formula, symmetry, functional, result
alpha-quartz-type ferric orthophosphate, "P3121, No. 152", r2SCAN+U, electron effective mass m* 22.00 m_0
Sr2CaUAs4, "P2/m, No. 10", r2SCAN+rVV10, Sr 4d partial density of states at the Fermi level per eV per Sr atom 0.068; Ca 3d partial density of states at the Fermi level per eV per Ca atom 0.047; U 6d partial density of states at the Fermi level per eV per U atom 0.025; U 5f partial density of states at the Fermi level per eV per U atom 0.96; As 4s partial density of states at the Fermi level per eV per As atom 0.001; As 4p partial density of states at the Fermi level per eV per As atom 0.19
Na3Tl3SnI8, "R-3m, No. 166", r2SCAN+rVV10, theoretical Eg 2.87 eV
LaScW2C3, "Cm, No. 8", r²SCAN, reflectivity for light of wavelength 450 nm 42 %; reflectivity for light of wavelength 550 nm 42 %; reflectivity for light of wavelength 633 nm 48 %; reflectivity for light of wavelength 650 nm 49 %